ZrSi2Ge (I4/mmm); r2SCAN; N(E) within ~0.2 eV of EF 0.489 states/eV per atom; average electron speed at the Fermi level 6.334 10⁵ m/s; Drude plasma energy ħω_p averaged over directions 6.706 eV; in-plane Drude plasma frequency 7.005 eV; Drude plasma energy ħω_p along the c axis 6.065 eV; product of resistivity and electron mean free path, averaged over directions 8.997 10⁻¹⁶ Ω m²
Sr3AsBr3 (Pm-3m); HSE06; calculated energy gap 2.3 eV